Simulation summary

We ran r2SCAN on Ag substituting for Fe (site 3 of 3) in MnFe2Pt2Ni in P4/mmm (1 in 16) (remark: not the ground state) and found that its substitution energy is 1.13 eV.